Calculated properties

We ran r²SCAN+rVV10 with HSE06 band edges on L12 VRh3(110)/half-Heusler YPtSb(110) (remark: this method failed a lab check: a barrier's change between two metals on one substrate) and found that its electron barrier is 0.717 eV and its hole barrier is -0.0749 eV.